Calculated properties

Formula, System, Method, r(Ga–N_leaving) [Å], abs(ν_imag) [1/cm]
2nd TS for Ga-N cleavage with HF₂⁻(aq) as the etching species and the Ga(NH₂)₂(NH₃)-NHGa(NH₂)₂(NH₃) cluster standing in for GaN, "3 further explicit waters, etchant at 1 mol/L, a path on which the metal first binds the new group; at this point: Ga-N breaks", B3LYP-D4/C-PCM, 3.022, 74